Calculated properties

Formula; Space group; Case; Functional; Remark; Result
quartz (silica); P3_221; defect pair of a substitutional germanium impurity at the silicon site and a substitutional nitrogen impurity at the oxygen site, spin-1 center in the +1 charge state, symmetry close to C1; HSE06; "such values missed their lab check; not corrected for spin contamination"; "D_SS 51158 MHz; magnitude of the zero-field splitting parameter E (spin-spin contribution only) 293 MHz"
SnBrI⁻ + Br dissociation channel of electron attachment to an isolated SnBr2I molecule; -; -; r2SCAN-D4//ωB97X-D3(BJ); not checked against measurements; thermochemical reaction threshold ΔE(0 K) -0.14 eV
bare Si0.5Ge0.5(100), with buckled dimers (p(2×2)); -; "etch step (*Ge)2(*SiBr)GeBr → (*Ge)2GeBr2 + *Si (Br moving from its neighbour; once the site has reacted with 1 Br2), cell area 1.22 nm²"; rev-vdW-DF2//r2SCAN+rVV10; "not checked against measurements; one random arrangement of the alloy; other bonds change too; the product isn't quite the equation's"; reaction energy 0.28 eV
CH3C(C)CC(CH)CH2* → CH2C(C)CC(CH)CH2* + H* on Ru(10-15); -; -; harmonic transition-state theory on r2SCAN+rVV10//rev-vdW-DF2; the same calculation in rev-vdW-DF2 missed its lab check on barriers; "log10(k_f/s⁻¹) at 200 °C 9.3; log10(k_f/s⁻¹) at 300 °C 9.9; log10(k_f/s⁻¹) at 400 °C 10.3; 300 °C reverse rate constant per site at unit coverages, log10(k/s⁻¹) 5.5"
V_O near the a-Al2O3/bixbyite-In2O3(001) interface; -; a-Al2O3 side, 0.1 Å from interface 1, local coordination 2 Al + 2 In; HSE06; "one site in one model; a metastable level; includes a wider rearrangement of the stack; not converged with the cell's size; this method missed its lab check; includes rebonding"; "vertical level above valence band of bixbyite In2O3 (charge 0 to +1) 1.31 eV; energy gained by relaxing the defect in charge state +1 from the geometry of charge state 0 1.19 eV; mass-weighted displacement ΔQ between charge states +1 and 0 11.4 amu^½ Å"
pristine anatase TiO2(101); -; "surface O atom (bonded to 3 Ti; 1.4 Å below the surface's top heavy atom; one of 6 alike)"; r2SCAN ΔSCF on r2SCAN+rVV10 geometries; -; "oxygen 1s ionisation energy referred to the vacuum level and calibrated against one measured line 535.66 eV; O 1s chemical shift referenced to the substrate's own O 1s line 0.08 eV; O 1s CLS in the initial-state approximation, relative to the substrate peak -0.14 eV; O 1s XPS shift due to final-state effects, measured from the substrate's own peak 0.22 eV"
amorphous Al2O3 surface with an OH density of 7.2 nm⁻²; -; "reaction O-H* + MoCp2H2 → O-MoH2(C5H5)* + CpH (MoCp2H2 = bis(cyclopentadienyl)dihydridomolybdenum) at a full inhibitor layer of aniline (bound by aniline + OH* → C6H6N* + H2O; 4.5 per nm²), less one molecule per cell,, cell footprint 1.11 nm², gas pressure set to 10 Pa"; transition-state theory on HSE06-D3(BJ)//r2SCAN+rVV10; "not checked against measurements; from a constrained structure, not a true saddle; one patch of a glass that a learned potential made; the final products' energy is unknown; the slab has a lower form; with estimated vibrations"; "log10(r_net / s⁻¹) per site at 150 °C, competing reactions neglected -67.4; log10(r_net / s⁻¹) per site at 250 °C, competing reactions neglected -54.7; log10(r_net / s⁻¹) per site at 350 °C, competing reactions neglected -46.0"
tetragonal molybdenum disilicide; -; substitutional yttrium impurity at the molybdenum site; PBEsol; not checked against measurements; "minimum principal component of the elastic dipole tensor (positive = expansive) 15.7 eV; intermediate eigenvalue of the elastic dipole tensor (positive for lattice expansion) 15.7 eV; elastic dipole tensor, max. principal value (> 0 for expansion) 24.6 eV"
the gas-phase dissociation PhCOOH → Ph + HOCO; -; parent molecule: benzoic acid; r2SCAN-D4//ωB97X-D3(BJ); not checked against measurements; bond dissociation energy at 0 K 4.35 eV
(-111) surface of monoclinic HfO2, bare at first, after ligand exchange of 5.3 O per nm² at a ratio of 2 Br per O; -; cell area 1.31 nm²; r2SCAN+rVV10; a rebuilt layer, which a real surface needn't reach; "Q_Bader (mean, before modification) of surface Hf that ends up bonded to 1 added Br 2.70 e; ⟨q_Bader⟩ after modification, surface Hf coordinated by 1 added Br 2.67 e; initial mean bond distance to back-bonded O neighbors, intact bonds, for surface Hf that takes up 1 added Br 2.118 Å; d_bb(Hf–O), mean over intact back bonds, after modification, surface Hf bonded to 1 added Br 2.111 Å"
the gas-phase dissociative electron attachment e⁻ + AuMe(PMe3) → Au(PMe3) + CH3⁻; -; -; r2SCAN-D4//ωB97X-D3(BJ); not checked against measurements; thermochemical reaction threshold ΔE(0 K) 3.18 eV
Si(OEt)4 adsorbed on 4H-SiC(0001), with one H on each top Si atom; -; associative (non-dissociative) adsorption at 0.64 nm⁻²; r2SCAN+rVV10; -; closest-contact distance between adsorbate H and surface H atoms not bonded to each other 2.31 Å
InGaZnO4 in a low-density amorphous state at 4.75 g/cm³; -; "O atom (of a hydroxyl; neighbours Zn at 1.91 Å (which has 3 O), Ga at 1.95 Å (4 O); H at 0.972 Å; 0.97 Å from the defect) at interstitial H (charge +1; as a hydroxyl; nearest metals Zn at 2.4 Å, Ga at 2.5 Å, Zn at 2.7 Å, Zn at 3.3 Å and Zn at 3.3 Å)"; LAK ΔSCF on r2SCAN geometries; "a learned potential made the glass; includes a lasting rearrangement of the glass; without the cell's charged background, about 0.2 eV higher per unit of positive charge"; O 1s core-level shift (CLS) from the mean O binding energy in the pristine film 2.24 eV
Ge-doped Si (Fd-3m, 3.9×10²⁰ cm⁻³, 0.781 at.% substitutional Ge); -; neutral dopants in a periodic supercell, undoped r2SCAN lattice parameters, without SOC; r2SCAN; not checked against measurements; M_rms·V_cell for dopant scattering of electrons (q = 0.58 Å⁻¹, states 0.04 eV from E_c) 12 eV Å³
a free-standing (110) film of 8 cation layers cut from monoclinic (P21/c) Hf0.5Zr0.5O2; -; Hf and Zr in alternate planes, with 1 × (O replaced by NH) on each face per 38 Å² cell; HSE06 on r2SCAN+rVV10 geometries; "not checked against measurements; sensitive to the arrangement of H; the k-mesh can miss a band edge"; "χ (from bulk CBM, face with higher E_vac) 1.12 eV; E_vac − E_CBM(bulk) at the face with the lower vacuum level 1.08 eV"
third intermediate in the aqueous cleavage of the Si-O bond of SiF3-OSi(OH)3 (a cluster model of SiO2) by HF with acetic acid; -; "3 further explicit waters, etchant at 1 mol/L, its parts already together, associative path; at this point: adduct"; ωB97M-V/SMD//B3LYP-D4; -; "Wiberg bond index (WBI) for the Si-O bond to the departing group 0.35; IAO-derived charge of the silicon center 2.00 e; q_IAO(leaving O) -0.84 e"
gas-phase dissociative ionization e⁻ + MeCp → C6H6 (SMILES CC1=CC=C[C]1) + H⁺ + 2 e⁻; -; parent molecule: methylcyclopentadienyl radical; CCSD(T)//ωB97X-D3(BJ); not checked against measurements; thermochemical reaction threshold ΔE(0 K) 18.46 eV
AlF3_ad → AlF2_ad + F_ad on Al-terminated γ-TiAl (110); -; -; optB88-vdW//rev-vdW-DF2; this method puts whole depositions too far uphill; reaction energy with each species adsorbed separately 0.52 eV
a-Si3N4 with an areal density of 4.3 per nm² for NH2 and 4.3 per nm² for NH; -; "reaction [C4H10N]H* + Hf(NMe2)4 → [C4H10N]Hf(NMe2)3* + HNMe2 (Hf(NMe2)4 = tetrakis(dimethylamido)hafnium) at a full inhibitor layer of butylamine (bound by BuNH2 → C4H11N*; 1.7 per nm²), cell footprint 1.16 nm², gas pressure set to 10 Pa"; transition-state theory on rev-vdW-DF2//r2SCAN+rVV10; "not checked against measurements; an unconfirmed saddle; its edge-sharing tetrahedra may be unusually reactive; one patch of a glass that a learned potential made; other bonds change too; the slab has a lower form; with estimated vibrations"; log10 of the rate constant from the adsorbed state in s⁻¹ at 250 °C 6.3
clean C54-TiSi2(001) surface; -; "reaction C3H9Si* + H2 → C3H10Si + H* at a full inhibitor layer of (dimethylamino)trimethylsilane (bound by SiMe3(NMe2) → SiC3H9* + C2H6N*; 1.3 per nm²), cell footprint 1.57 nm², gas pressure set to 10 Pa"; transition-state theory on r2SCAN+rVV10; "this method missed its lab check on layers' densities and losses; a higher saddle may lie on the way; the slab has a lower form"; log10 of the reaction probability at 250 °C -5.0
gas-phase dissociation SnMe(SiH3)⁻ → Sn(SiH3) + CH3⁻; -; -; ωB97M-V//ωB97X-D3(BJ); not checked against measurements; dissociation energy at 0 K 3.57 eV
180° domain wall on the (100) plane of Pca2_1 Hf0.5Zr0.5O2; -; with the tetragonal pattern reversed and the polar layers in register, cations ordered in planes that alternate along a; r2SCAN+rVV10; not checked against measurements; "calculated bandgap energy (of a single domain, on the supercell's k-mesh) 4.61 eV; calculated bandgap energy (with the walls, on the supercell's k-mesh) 4.63 eV; valence band maximum relative to that of a single domain -0.03 eV; ΔE_c relative to a single domain -0.01 eV"
reaction HF* + O* → OH* + F* on Al-terminated θ-CuAl2(001); -; -; harmonic transition-state theory on RPBE//rev-vdW-DF2; a lower minimum lies just before the saddle; "log10 of the site-normalized forward rate constant in s⁻¹ at unit coverages, 200 °C 7.0; log10 of the site-normalized forward rate constant in s⁻¹ at unit coverages, 300 °C 7.9; log10 of the site-normalized forward rate constant in s⁻¹ at unit coverages, 400 °C 8.5"
the reaction CH3C(CH3)O* → CH3C(CH2)O* + H* on Mo(110); -; -; rev-vdW-DF2; this method missed its lab check; "E_TS − E_IS, with the adsorbed reactant as initial state 0.42 eV; E_TS relative to the gas-phase reactant -1.49 eV"